Calculations on a Ta–N defect pair (TaHf–NO) in monoclinic HfO₂ [P2₁/c] (charge +1, spin 1/2, on the O site with 3 Hf at a mean 2.08 Å, about C1 symmetry, nucleus: Hf with 6 O at 2.03 to 2.24 Å and 1 N at 2.22 Å, 2.22 Å from the atom with the most spin) with HSE06 (remark: hardly checked against measurements for such a metal; this charge is never the stable one; the isotropic part lacks core polarization) yield a principal ¹⁷⁷Hf hyperfine value (smallest in size) of -15.1 MHz, a principal ¹⁷⁷Hf hyperfine value (middle in size) of -15.5 MHz and a principal ¹⁷⁷Hf hyperfine value (largest in size) of -17.1 MHz.